Calculations on a single Mo adatom on two layers of pseudomorphic Pt on Ru(0001) with r2SCAN+rVV10 (remark: functionals disagree on its spin; the added element's arrangement is assumed) yield a shortest distance to an Pt atom at the transition state of the lowest-barrier hop of 2.43 Å, a Δz from the clean surface's topmost atom, at the saddle point of the hop with the lowest activation energy of 1.90 Å, an atoms-in-molecules (AIM) charge at the saddle point of the minimum-barrier hop of 0.96 e and a magnitude of the adatom's Hirshfeld magnetic moment (spin only) at the easiest hop's transition state of 2.48 μ_B.
With optB88-vdW//r2SCAN+rVV10, we obtain for (cyclopentadienyl)tris(dimethylamido)hafnium adsorbed on a full inhibitor layer of butylphosphonic acid (bound by BuPO3H2 + OH* → PC4H10O3* + H2O; 3.4 per nm²), less one molecule per cell, on amorphous SiO2 with 4.1 OH per nm² (1.45 nm² cell) (remark: not checked against measurements; one patch of a glass that a learned potential made; the slab has a lower form) an energy of molecular adsorption, with negative values meaning bound of -1.40 eV.